First-principles data

uncovered (110) face of molybdenum, surface Mo atom (bonded to 10 Mo, and to 2 N and Mo of the adsorbate; 0.2 Å above the adsorbate-free surface's top heavy atom) beside reacted Mo(NtBu)2(NMe2)2 (split into C10H24MoN3 (on Mo) and C2H6N (on Mo)), θ = 0.65 nm⁻² by PBEsol ΔSCF on r²SCAN+rVV10 geometries (remark: its lab check passed, but had no case like this; other products may be lower) => molybdenum 3d5/2 electron binding energy below the Fermi level after calibration against a single experimental peak 227.91 eV, E_B(Mo 3d5/2) − E_B(substrate Mo 3d5/2) 0.01 eV